Computed values

According to RPBE ΔSCF on r2SCAN+rVV10 geometries, a surface Pd atom (bonded to 9 Pd, and to Cl of the adsorbate; 0.1 Å above the adsorbate-free surface's top heavy atom; one of 7 alike) beside the adsorbed product of the step MoCl5 → MoCl4* + Cl* on adsorbate-free Pd(111) (at a coverage of 0.95/nm²) (remark: its lab check passed, but had no case like this; may be in another magnetic state; the product may have lower forms) has a Pd 3d5/2 core-level binding energy (CLBE, Fermi-level reference, aligned to one measured peak) of 334.93 eV and a Pd 3d5/2 chemical shift referenced to the substrate's own Pd 3d5/2 line of -0.15 eV.